With PBEsol, we obtain for a (101)-oriented surface of Al2 Ta3 [P4/mbm, #127] (10.8 Å film) an E_surf of 2.8 J/m^2.

Calculations on AgPdPb8 [C222] with r2SCAN yield a density of states within about 0.4 eV of the Fermi energy of 0.452 states/eV per atom.

Calculations on a (001)-oriented surface of α-silver metavanadate [C2/c, #15] (5.3 Å film) with HISS yield an E_vac − E_VBM of 8.5 eV.

Calculations on As2 Cd1 Cs2 Mg1 [P4̄m2, #115] with r2SCAN yield a length of lattice vector a of 4.642 Å, a c-axis length of 8.772 Å, a density of 4.853 g/cm^3, an average nearest-neighbor distance of 3.063 Å and an average distance from As to its 4 nearest neighbors of 2.775 Å.

With r2SCAN-L, we obtain for a neutral Bi antisite on the Ag site (BiAg) (site 5 of 7) in Ag14 Au1 Bi1 [Amm2, #38] (32-atom cell) a density of states within about 0.4 eV of the Fermi energy of 0.268 states/eV per atom.

With HSE06, we obtain for a (010)-oriented surface of C2 Cs1 K1 [Pnma, #62] (14.6 Å film) an average nearest-neighbor distance of 2.163 Å, a slab thickness between the outermost nuclei of 11.97 Å and a minimum nearest-neighbour distance of 1.256 Å.

Calculations on a Ge dopant on a Se site (GeSe) in Ag3 N1 O3 Se1 [R3c, #161] (1 in 4) with HLE17 yield a net spin magnetization integrated over the cell of 2.001 Bohr magnetons and a max. atomic spin moment ms of 0.752 Bohr magnetons.

With rMS-RPBEl, we obtain for a (100)-oriented surface of Ga1 Nb1 Zn1 [P4/nmm, #129] (9.2 Å film) a density of states within about 0.2 eV of the Fermi energy of 0.561 states/eV per atom.

Calculations on a neutral Se antisite on the S site (Se_S) (site 2 of 6) in Mo3 S6 Se2 V1 [Pm, #6] (24-atom cell, from the pure elements) with r2SCAN+D3(BJ) yield a defect formation enthalpy ΔHf of 0.5 eV.

With PBEsol, we obtain for Cd1 S2 Te3 Zn4 [R3m, #160] an elastic stiffness coefficient c13 of 34.26 GPa, an elastic stiffness coefficient c33 of 102.7 GPa, an elastic stiffness coefficient c44 of 19.83 GPa, a Poisson's ratio (Hill) of 0.315, a longitudinal sound velocity vl (polycrystalline) of 4.030 km s⁻¹ and a transverse acoustic velocity vT in polycrystalline form of 2.093 km s⁻¹.

Calculations on the (001) surface of TmSb [Fm-3m] (12.2 Å film) with WC (remark: doubtful: it includes the strain energy of another functional's geometry) yield an E_surf of 0.6 J/m^2.

With HISS, we obtain for barium magnesium disilicate [C2/c, #15] a computed largest Eg near the Fermi energy of 7.197 eV and a computed highest occupied to lowest unoccupied eigenvalue gap of 7.197 eV. Experiment gives Ba2MgSi2O7 (phase not stated) a band gap of 7.44 eV (approximate, host of Eu-doped phosphor, photoluminescence excitation).

Calculations on a (100)-oriented surface of Pd2 S1 Se1 Te2 [P2₁, #4] (6.1 Å film) with LDA yield a conduction band minimum below the vacuum level of 4.8 eV.

With BEEF-vdW, we obtain for neutral H in an interstitial position (Hᵢ) in Mg2 Pd1 Sr1 [Cmcm, #63] (32-atom cell) a density of states within about 0.4 eV of the Fermi energy of 0.528 states/eV per atom.

With r2SCAN+SOC, we obtain for a Sb dopant on a Ta site (SbTa) in L12 TaCo₃ [Pm3̄m, #221] (1 in 8) a density of states within about 0.4 eV of the Fermi energy of 0.849 states/eV per atom.

With HSE06+D3, we obtain for At2 Cd1 [P3̄m1, #164] an atomic volume of 40 Å³ per atom.

Calculations on F3 N2 O1 Sr6 [C2/m, #12] with r2SCAN yield a density of states within about 0.4 eV of the Fermi energy of 0.251 states/eV per atom.

With optB88-vdW, we obtain for a Sr dopant on a K site (SrK) (site 2 of 2) in K2 Na1 Nb1 O4 [I4̄, #82] (1 in 10) (remark: doubtful: it includes the strain energy of another functional's geometry) a ΔE_sub of 0.1 eV.

Calculations on Ba2 O5 Ti2 [P4/mmm, #123] with HSE06 yield a density of states within about 0.4 eV of the Fermi energy of 0.261 states/eV per atom.

Calculations on Co3Si2Ge [P-3m1] with PET-OMat-S (machine-learned potential) yield an atomic volume of 11 Å³ per atom.

With r2SCAN, we obtain for a neutral B interstitial in Ga3BP4 [Amm2] (32-atom cell) a largest displacement magnitude among host-lattice atoms of 0.782 Å.

Calculations on a Pb dopant on an In site (PbIn) (next to 12 Cu, 3 In and 1 Mg) in Cu8 In3 Mg1 [P3m1, #156] (1 in 9) with HSE06 yield a ΔE_sub of 0.6 eV.

Calculations on Hf substituting for Au in purple plague (AuAl2) [Fm-3m] (25% Hf) with PBEsol (remark: doubtful: the k-mesh, or the interpolation on it, may be too coarse) yield a density of states within about 0.4 eV of the Fermi energy of 0.401 states/eV per atom.

Calculations on a Pb dopant on an Ir site (PbIr) (site 4 of 4) in monoclinic barium iridate [C2/m, #12] (1 in 6) with LDA yield a density of states within about 0.4 eV of the Fermi energy of 0.455 states/eV per atom.